Calculated properties

formula; space group; case; functional; remark; result
Sn6AuPd3; R-3m; -; r2SCAN+SOC; doubtful: it includes the strain energy of another functional's geometry; formation energy from the elements -0.33 eV per atom
GaInPAs; Pmm2; (010) surface, 10.2 Å thick; PBEsol; -; valence band maximum below the vacuum level 4.82 eV
Li4NCl; C2/m; Pb-for-Li substitution (Pb_Li) (6-fold site), ε_biaxial = -1.5%, strain plane (10-10) in the ordered-cell basis, doping level 1/16; BLYP; -; "net spin magnetic moment per cell 1 μ_B; highest spin moment of any atom 0.383 μ_B"
K6AsBi; P-6m2; (11-20) surface, 11.9 Å thick; r2SCAN; -; conduction band minimum below the vacuum level 2.26 eV
2H-SiC; P63mc; -; PBEsol; -; median optical transition energy 7.116 eV
Hf3Mn2Fe; P4/mmm; (101) surface, 11.8 Å film; WC; -; workfunction 2.80 eV
Ag4PdSr; P-6m2; Li-for-Pd substitution (Li_Pd), on 1 of 6 sublattice sites; HSE06; -; DOS within ~0.4 eV of EF 0.282 states/eV per atom
Ni3Mg; P63/mmc; (0001) surface, 6.2 Å thick; SOGGA; -; workfunction 4.37 eV
Rh4Ir5; Immm; -; PBEsol; -; DOS within ~0.2 eV of EF 1.031 states/eV per atom
Re7U4Si6; Im-3m; neutral interstitial Si (Si_i), calculated in a cell of 34 atoms; r2SCAN+D3(BJ); -; DOS within ~0.4 eV of EF 0.792 states/eV per atom
Pd3PtMg2; Cmmm; (010) surface, 12.1 Å thick; PBEsol; doubtful; DOS within ~0.2 eV of EF 0.606 states/eV per atom
Mg2NiCu; Fm-3m; (110) surface, 4.3 Å film; HSE06; -; workfunction 3.42 eV